Within DFT-PBEsol, AlTaO4 (Pbcn) (-1.6% biaxial strain in the (010) plane) is found to have a min. optical phonon freq. at Γ (imag. as negative) of 92.11 cm^-1.